Simulation summary

## Ag$_2$MnSnS$_4$ (space group I-42m, #121), +2% biaxial strain in the (001) plane, other dimensions held
revPBE results
calculated band gap: 0.0 eV
lab value: unstrained Ag2MnSnS4 (monoclinic): band gap 2.0 eV

## In$_3$AlSbN$_3$ (space group Pmm2, #25)
DFT (PBE) results
formation energy: 0.1 eV/atom